Simulation summary

When wadeite-type HfK2O9Si3 is calculated with r2SCAN, the electron eff. mass (ab plane) is 0.50 mₑ and the electron effective mass along c is 0.48 mₑ. We ran r²SCAN+rVV10 on AgNa2Se4U in P2/m and found that its magnetic moment is 0.00 μB/atom.